[r2SCAN meta-GGA] AlSiAsO₆ (space group P4₂nm): bulk elastic modulus = 265 GPa
[r2SCAN meta-GGA] NaNb₂O₄ (space group Pnnm), (100) slab: surface energy γ = 0.53 J/m2